1. L10 PtMn, Ru_Mn, 1 in 16: HSE06 (remark: doubtful: it includes the strain energy of another functional's geometry) ΔE_sub 1.9 eV
2. Mg₂LaZn₂, (100) slab, about 9 Å thick (on the ordered crystal's own axes), with Sc for the outermost La: PBEsol E_vac − E_F 3.6 eV